r2SCAN+U run on RbSrNpCl6 (P-31c) finished: Js = 0.14 T
r2SCAN+U+rVV10 run on RbCaMnCl5 (C2/c, no. 15) finished: Js = 0.24 T
DFT (r2SCAN) run on Eu(SO4)(OH) (P2_1/c, no. 14) finished: Js = 0.78 T
DFT (r2SCAN) run on Na3Sc3PuS8 (R-3m) finished: Js = 0.14 T
r2SCAN+rVV10 run on RePOCl8 (Pnma, no. 62) finished: Js = 0.086 T
DFT (r2SCAN) run on Ti6Fe5Ir (Immm, no. 71) finished: Js = 0.093 T, DOS spin polarization at EF = 34 %
DFT (r2SCAN) run on CeAuO (P4/nmm) finished: Js = 0.18 T, DOS spin polarization at EF = 83 %
r2SCAN+U run on La2CuRhO6 (P21/m) finished: Js = 0.094 T, DOS spin polarization at EF = -100 %
r2SCAN+U run on Cu3Mn(PO4)4 (Pm, no. 6) finished: Js = 0.18 T
DFT (r2SCAN) run on La6In2Sb (P-62m) finished: Js = 0.19 T, DOS spin polarization at EF = 75 %
DFT (r2SCAN) run on La6MgGa2 (Immm, no. 71) finished: Js = 0.024 T, DOS spin polarization at EF = 5 %
r2SCAN+U run on KAc2UO6 (Pnnm, no. 58) finished: Js = 0.062 T
r2SCAN+U run on SrCuHg2F8 (P-1) finished: Js = 0.068 T
DFT (r2SCAN) run on La3PtGe (Pnma) finished: Js = 0.059 T, DOS spin polarization at EF = -6 %
DFT (r2SCAN) run on NbNi9Cu2 (P4/mmm, no. 123) finished: Js = 0.29 T, DOS spin polarization at EF = -54 %
r2SCAN+rVV10 run on C10H14Cd2Cl4CuN4O8 (P-1, no. 2) finished: Js = 0.023 T
DFT (r2SCAN) run on Na4ThNp3S8 (R-3m, no. 166) finished: Js = 0.39 T, DOS spin polarization at EF = 96 %
DFT (r2SCAN) run on NbMnRuIr (F-43m, no. 216) finished: Js = 0.95 T, DOS spin polarization at EF = -24 %
r2SCAN+rVV10 run on Tl3UBr2Cl6 (C2/m, no. 12) finished: Js = 0.029 T
DFT (r2SCAN) run on AmSeS (P2_1/c, no. 14) finished: Js = 1.07 T, DOS spin polarization at EF = 91 %
r2SCAN+rVV10 run on La6Ge2PN (P2_1/c, no. 14) finished: Js = 0.16 T, DOS spin polarization at EF = 48 %
DFT (r2SCAN) run on La2Rh3PdAs4 (P-4m2, no. 115) finished: Js = 0.013 T, DOS spin polarization at EF = -3 %
r2SCAN+rVV10 run on Fr2LiPuBr6 (Fm-3m, no. 225) finished: Js = 0.17 T
r2SCAN+rVV10 run on Tl2CeScSe4 (P2/m, no. 10) finished: Js = 0.051 T
DFT (r2SCAN) run on Rh2AsO6 (P4_2/mnm, no. 136) finished: Js = 0.13 T, DOS spin polarization at EF = -47 %
DFT (r2SCAN) run on Fe2CoGaN (P4/mmm, no. 123) finished: Js = 1.17 T, DOS spin polarization at EF = -64 %
DFT (r2SCAN) run on KSr3PtO6 (R-3c, no. 167) finished: Js = 0.071 T, DOS spin polarization at EF = -96 %
DFT (r2SCAN) run on NiMnSe2 (P-3m1, no. 164) finished: Js = 0.49 T
DFT (r2SCAN) run on Na2CeInS4 (P2/m, no. 10) finished: Js = 0.062 T, DOS spin polarization at EF = 81 %
r2SCAN+rVV10 run on anti-Th3P4-type Gd4Sb3 finished: Js = 1.82 T, DOS spin polarization at EF = 100 %
r2SCAN+U run on Mn6OF11 (Cm, no. 8) finished: Js = 0.46 T
DFT (r2SCAN) run on V4MnRu3 (P4/mmm) finished: Js = 0.20 T, DOS spin polarization at EF = 54 %